DFT results

Mg4CaSrO6 (space group C2/m) | HSE06 hybrid DFT | distance from calcium to the closest atom in its first coordination shell 2.629 Å | d_max from Ca to its first coordination shell 2.632 Å